{"compound": "Rb5KF7", "space_group": "Cmcm", "method": "r2SCAN meta-GGA", "heat of formation [eV per atom]": -2.64}